DFT results

## TiN (Fm-3m), O trapped at a vacancy of N, O next to 6 Ti
r2SCAN results
closest O-Ti contact: 2.21 Å
off-center displacement of O from the vacancy at the nearest ideal N site: 0.00 Å

## Ti2AlC (P63/mmc), O trapped at a vacancy of Ti, O next to 3 Ti, one Al atom moved from its own site to a site of Ti
r2SCAN results
closest O-Ti contact: 1.96 Å
off-center displacement of O from the vacancy at the nearest ideal Al site: 1.17 Å